DFT results

When Rh₇Ga (Fm-3m, cubic) is calculated with DFT-HSE06 (remark: doubtful), the DOS near EF (about ±0.2 eV) is 0.563 states/eV per atom. We ran DFT-r2SCAN on NiAu₂In₄ (R-3m, rhombohedral) and found that its DOS near EF (about ±0.2 eV) is 0.400 states/eV per atom. When VGeO4 (I-4) (-1% uniaxial strain along [001]) is calculated with PBEsol+SOC, the DOS near EF (about ±0.2 eV) is 0.447 states/eV per atom, the maximum local spin moment is 0.901 μ_B and the magnitude of the largest atomic orbital magnetic moment is 0.039 μ_B. We ran optB86b-vdW+SOC on ReAg₈ (I4/mmm, tetragonal) and found that its DOS near EF (about ±0.2 eV) is 0.629 states/eV per atom, its maximum local spin moment is 1.150 μ_B and its magnitude of the largest atomic orbital magnetic moment is 0.284 μ_B.